DFT results

Crystal; Space group; Case; Functional; Wire-grid polarisation extinction ratio for 248 nm light [dB]; Transmission of the wire grid at 248 nm [%]
HfZrAu6; No. 25; gap: HSE06, wavelength: 248, period: 100, width: 30, height: 150; Meep, on r2SCAN; 35.1; 45
Ca4PbTe5; No. 166; -; Meep, on r2SCAN+rVV10 with the gap of HSE06; 26.5; 46
BaOs2B2; No. 139; -; Meep, on r2SCAN; 38.4; 43
MoSi2N4; P63/mmc; -; Meep, on r2SCAN with the gap of HSE06; 20.6; 48